At the HSE06 on r²SCAN geometries level, a Ga atom (neighbours O at 1.82, 1.82, 1.84 and 1.91 Å; nearest metal Zn at 2.99 Å; 4.48 Å from the defect) at an O vacancy (charge +1; the missing O was bonded to 1 In and 3 Zn; nearest metals In at 1.8 Å, Zn at 2.2 Å, Zn at 2.4 Å, Zn at 2.5 Å and Ga at 3.5 Å) in amorphous InGaZnO4 (cooled at 270 K/ps) (remark: not checked against measurements; a learned potential made the glass; it may ionize in a larger cell; this method's Ga and In couplings were 30 to 70% too small in two measured radicals; the isotropic part lacks core polarization; this form is never the stable one in HSE06) shows an isotropic component of the ⁶⁹Ga hyperfine coupling tensor of 119 MHz, a ⁶⁹Ga hyperfine tensor eigenvalue closest to zero of 115 MHz, a ⁶⁹Ga hyperfine tensor eigenvalue of second-largest magnitude of 115 MHz and a gallium-69 principal hyperfine parameter A of largest magnitude of 127 MHz.